{"formula": "Ag2Pt (10-11)", "sg": "P-3m1", "case": "slab thickness = 11.4 Å", "xc": "r2SCAN", "average nearest-neighbor distance ⟨dNN⟩ [angstrom]": 2.759, "geometric slab thickness excluding atomic radii [angstrom]": 10.88, "closest atom–atom distance [angstrom]": 2.683}
{"formula": "orthorhombic yttrium indium oxide (001)", "case": "slab thickness = 5.5 Å", "xc": "HSE06", "average nearest-neighbor distance ⟨dNN⟩ [angstrom]": 2.106, "geometric slab thickness excluding atomic radii [angstrom]": 4.210, "closest atom–atom distance [angstrom]": 2.050}
{"formula": "HfNiSi2Ti (100)", "sg": "I-4m2", "case": "slab thickness = 9.5 Å", "xc": "r2SCAN", "average nearest-neighbor distance ⟨dNN⟩ [angstrom]": 2.450, "geometric slab thickness excluding atomic radii [angstrom]": 8.278, "closest atom–atom distance [angstrom]": 2.231}
{"formula": "InN3Sc2 (010)", "sg": "C2/c", "case": "slab thickness = 9.6 Å", "xc": "r2SCAN", "average nearest-neighbor distance ⟨dNN⟩ [angstrom]": 2.158, "geometric slab thickness excluding atomic radii [angstrom]": 7.901, "closest atom–atom distance [angstrom]": 2.102}